Calculated properties

Task: estimate the DFT-r2SCAN result for B1 InP.
Answer: D(E$_F$) 0.56 per eV per atom

Task: estimate the DFT-r2SCAN result for ZrTiZn$_{17}$ (space group R3m, no. 160).
Answer: D(E$_F$) 0.30 per eV per atom

Task: estimate the r2SCAN+rVV10 result for Sr$_8$PtBi$_5$ (space group I$\bar{4}$, no. 82).
Answer: D(E$_F$) 0.59 per eV per atom

Q: What does DFT-r2SCAN give for Cu3AsS4 (space group I-42m)?
A: The D(E$_F$) is 0.033 per eV per atom.

Task: estimate the DFT-r2SCAN result for Mg$_5$In$_3$ (space group Fmmm, no. 69).
Answer: D(E$_F$) 0.35 per eV per atom

Task: estimate the DFT-r2SCAN result for AuZn15 (space group P-6m2).
Answer: D(E$_F$) 0.16 per eV per atom

Q: What does DFT-r2SCAN give for Ca$_2$Ir$_2$Al$_3$ (space group C2/m, no. 12)?
A: The D(E$_F$) is 0.46 per eV per atom.

Task: estimate the DFT-r2SCAN result for Y$_2$Cu$_4$GeSi$_3$ (space group P$\bar{4}$m2, no. 115).
Answer: D(E$_F$) 0.33 per eV per atom

Q: What does DFT-r2SCAN give for La3Mg4Cu4 (space group Immm)?
A: The D(E$_F$) is 0.73 per eV per atom.

Task: estimate the DFT-r2SCAN result for Ca$_2$LaMg$_5$ (space group I4/mmm, no. 139).
Answer: D(E$_F$) 0.58 per eV per atom

Task: estimate the DFT-r2SCAN result for SrAg$_4$As$_2$ (space group P4$_2$/mnm, no. 136).
Answer: D(E$_F$) 0.16 per eV per atom

Q: What does DFT-r2SCAN give for Hf$_4$C$_2$SbP (space group P$\bar{6}$m2, no. 187)?
A: The D(E$_F$) is 0.48 per eV per atom.

Task: estimate the DFT-r2SCAN result for Li$_4$GaRhO$_6$ (space group C2, no. 5).
Answer: D(E$_F$) 0.23 per eV per atom

Task: estimate the DFT-r2SCAN result for Sc4Pd2CuZn (space group R-3m).
Answer: D(E$_F$) 0.61 per eV per atom

Q: What does r2SCAN+rVV10 give for K2LiCrSe4 (space group Fddd)?
A: The D(E$_F$) is 0.28 per eV per atom.

Task: estimate the DFT-r2SCAN result for Sc7Fe2Se2 (space group Imm2).
Answer: D(E$_F$) 0.40 per eV per atom

Task: estimate the r2SCAN+rVV10 result for La$_8$Sb$_5$As (space group I$\bar{4}$, no. 82).
Answer: D(E$_F$) 1.11 per eV per atom

Q: What does DFT-r2SCAN give for Cu$_2$In (space group Fd$\bar{3}$m, no. 227)?
A: The D(E$_F$) is 0.22 per eV per atom.

Task: estimate the DFT-r2SCAN result for MnTi$_4$N$_5$ (space group I4/mmm, no. 139).
Answer: D(E$_F$) 0.36 per eV per atom

Q: What does r2SCAN+rVV10 give for Na$_2$In$_2$As$_3$ (space group C2/m, no. 12)?
A: The D(E$_F$) is 0.13 per eV per atom.

Q: What does DFT-r2SCAN give for Mg$_3$TiPt$_{12}$ (space group P4/mmm, no. 123)?
A: The D(E$_F$) is 0.76 per eV per atom.

Task: estimate the DFT-r2SCAN result for Ba$_8$IrAu$_3$ (space group C222, no. 21).
Answer: D(E$_F$) 0.55 per eV per atom

Task: estimate the DFT-r2SCAN result for CaAg2Au8 (space group C2/m).
Answer: D(E$_F$) 0.25 per eV per atom

Task: estimate the DFT-r2SCAN result for Mg$_2$Ni$_7$Al$_{12}$ (space group P$\bar{6}$, no. 174).
Answer: D(E$_F$) 0.34 per eV per atom